First-principles data

## Fr2ThF7 [C2/c]
r2SCAN meta-GGA results
minimum F–F interatomic distance: 2.24 Å
dNN(Th–F): 2.25 Å
dNN(Fr–F): 3.03 Å

## ordered Zr0.5Ti0.5Fe [P4/mmm, tetragonal]
r2SCAN meta-GGA results
dNN(Ti–Fe): 2.70 Å
dNN(Zr–Fe): 2.70 Å

## Y5Te [Cm, monoclinic]
r2SCAN meta-GGA results
dNN(Y–Te): 3.06 Å
minimum Y–Y interatomic distance: 3.36 Å

## Ba3InSb2O9 [P-3m1, trigonal]
r2SCAN meta-GGA results
dNN(Sb–O): 2.00 Å
dNN(In–O): 2.17 Å
dNN(Ba–O): 2.94 Å

## Pd2AuAl [P4/mmm, tetragonal]
r2SCAN meta-GGA results
dNN(Pd–Al): 2.57 Å
dNN(Pd–Au): 2.88 Å

## BaCa2PdO5 [Immm, orthorhombic]
r2SCAN meta-GGA results
dNN(Pd–O): 1.95 Å
dNN(Ca–O): 2.30 Å
dNN(Ba–O): 2.89 Å

## Li2BeGeO4 [I-4, tetragonal]
r2SCAN meta-GGA results
dNN(Be–O): 1.65 Å
dNN(Ge–O): 1.76 Å
dNN(Li–O): 1.96 Å

## NaTlCa2Cl8 [P2/m, monoclinic]
r2SCAN+rVV10 results
dNN(Tl–Cl): 2.57 Å
dNN(Ca–Cl): 2.67 Å
dNN(Na–Cl): 2.71 Å

## Sr2MgAu3Sn4 [P-4m2]
r2SCAN meta-GGA results
dNN(Au–Sn): 2.69 Å
dNN(Mg–Sn): 2.84 Å
dNN(Sr–Au): 3.50 Å

## TaSeO5 [P1, triclinic]
r2SCAN meta-GGA results
dNN(Se–O): 1.60 Å
dNN(Ta–O): 1.73 Å

## BaAgInP2 [C2/m, monoclinic]
r2SCAN+rVV10 results
dNN(In–P): 2.52 Å
dNN(Ag–P): 2.55 Å
dNN(Ba–P): 3.16 Å

## ZnGa4Al4 [I4/mmm, tetragonal]
r2SCAN meta-GGA results
dNN(Zn–Ga): 2.82 Å
minimum Al–Al interatomic distance: 2.83 Å

## La3Sc7Pt4 [C2/m]
r2SCAN meta-GGA results
dNN(Sc–Pt): 2.70 Å
dNN(La–Pt): 3.08 Å

## NiSO3·6H2O [R3, rhombohedral]
r2SCAN+U+rVV10 results
dNN(H–O): 0.98 Å
dNN(S–O): 1.54 Å
dNN(Ni–O): 2.04 Å

## Rb2CoTiS4 [Fddd, orthorhombic]
r2SCAN+rVV10 results
dNN(Ti–S): 2.26 Å
dNN(Co–S): 2.28 Å
dNN(Rb–S): 3.47 Å

## Ca3Ag2Si4O14 [C2/c, monoclinic]
r2SCAN meta-GGA results
dNN(Si–O): 1.59 Å
dNN(Ag–O): 1.96 Å
dNN(Ca–O): 2.30 Å

## Ca3Ti2Si4O14 [C2/c, monoclinic]
r2SCAN+U results
dNN(Si–O): 1.60 Å
dNN(Ti–O): 1.91 Å
dNN(Ca–O): 2.23 Å

## KAmNb6Cl18 [R3, rhombohedral]
r2SCAN+rVV10 results
dNN(Nb–Cl): 2.44 Å
dNN(Am–Cl): 2.74 Å
dNN(K–Cl): 3.32 Å

## BaNi9As5 [P6_3/mmc, hexagonal]
r2SCAN meta-GGA results
dNN(Ni–As): 2.24 Å
dNN(Ba–As): 3.44 Å

## Ca8LaPd6 [R-3, rhombohedral]
r2SCAN meta-GGA results
dNN(La–Pd): 2.94 Å
dNN(Ca–Pd): 2.99 Å

## ZrNbZn4 [F-43m, cubic]
r2SCAN meta-GGA results
minimum Zn–Zn interatomic distance: 2.54 Å
dNN(Nb–Zn): 2.99 Å
dNN(Zr–Zn): 2.99 Å

## Hf3MnCo2 [P4/mmm, tetragonal]
r2SCAN meta-GGA results
dNN(Hf–Mn): 2.71 Å
dNN(Hf–Co): 2.73 Å

## Au3TaSe4 [P-43m, cubic]
r2SCAN+rVV10 results
dNN(Ta–Se): 2.51 Å
dNN(Au–Se): 2.57 Å

## SrCu3Ge2 [C2/m, monoclinic]
r2SCAN meta-GGA results
dNN(Cu–Ge): 2.38 Å
dNN(Sr–Ge): 3.24 Å

## Ba5Al2S8 [Cmce, orthorhombic]
r2SCAN+rVV10 results
dNN(Al–S): 2.23 Å
dNN(Ba–S): 3.01 Å

## LaIr3P2 [C2/m, monoclinic]
r2SCAN meta-GGA results
dNN(Ir–P): 2.26 Å
dNN(La–P): 2.99 Å
dNN(La–Ir): 3.07 Å

## zinc pyroarsenate [C2/c, monoclinic]
r2SCAN meta-GGA results
dNN(As–O): 1.65 Å
dNN(Zn–O): 1.94 Å

## RbLuCoO3 [Cmcm]
r2SCAN+U results
dNN(Co–O): 1.92 Å
dNN(Lu–O): 2.25 Å
dNN(Rb–O): 2.98 Å

## FrMnFeF6 [Imma]
r2SCAN+U results
dNN(Fe–F): 1.93 Å
dNN(Mn–F): 2.07 Å
dNN(Fr–F): 3.14 Å

## La8PtGe5 [I-4, tetragonal]
r2SCAN meta-GGA results
dNN(La–Pt): 2.95 Å
dNN(La–Ge): 3.05 Å

## Ra3SrCa2W2O12 [R3, rhombohedral]
r2SCAN meta-GGA results
dNN(W–O): 1.93 Å
dNN(Ca–O): 2.30 Å
dNN(Sr–O): 2.65 Å
dNN(Ra–O): 2.82 Å

## In5SnBi2 [Pbam, orthorhombic]
r2SCAN+rVV10 results
minimum In–In interatomic distance: 3.28 Å
dNN(In–Sn): 3.28 Å
dNN(In–Bi): 3.29 Å